Simulation summary

Task: estimate the HSE06 result for B<sub>2</sub>PAs (P-4m2, No. 115) (applied [100]–[001] shear of +1.5%).
Answer: calculated band gap 1.7 eV

Q: What does MACE-MPA-0+D3(BJ) (machine-learned potential) give for AgBGeO4 (I-4)?
A: The formation energy is -1.7 eV/atom.

Q: What does PBEsol give for CdZn4O5 (R3m)?
A: The volume is 13 Å³/atom.

Q: What does PET-MAD-S 1.6 (machine-learned potential) give for Zr<sub>5</sub>GeTa<sub>2</sub>C<sub>2</sub> (I4/mmm, No. 139)?
A: The shear modulus (Hill average) is 64.89 GPa, the Young's modulus (Hill average) is 168.9 GPa, the highest zone-centre vibration of the computed cell is 673.8 cm⁻¹, the Poisson's ratio (Hill average) is 0.301, the longitudinal speed of sound in a polycrystal is 5.160 km/s and the transverse speed of sound in a polycrystal is 2.752 km/s.